RPBE run on Rh self-diffusion along the coincidence interface of Rh(111) with N-terminated wurtzite AlN(000-1), matched at 4:3 surface cells, rotated by 30°, AlN strained by -0.1% and -0.1% (remark: the same calculation in r2SCAN missed its lab check; an idealized interface; may depend on the cell's width) finished: migration barrier of the Rh self-interstitial (along [-101]) = 0.04 eV, migration barrier of the Rh self-interstitial (along [1-21]) = 0.04 eV
r2SCAN+rVV10 run on short-circuited metal-insulator-metal stack (metal: Pt(111), insulator: wurtzite Al0.67Sc0.33N(0001)), 8 cation planes thick, ordered alloy with zigzag chains of the rarer cation, fcc Pt strained to fit the film, abrupt single-domain model, with Nb in place of the metal of the electrode's first plane at its top interface (remark: not checked against measurements; an electrode reconstructed; such voltages were far off in lab checks, mostly with the wrong sign) finished: built-in voltage (top electron barrier minus bottom, at zero displacement field) = -0.76 V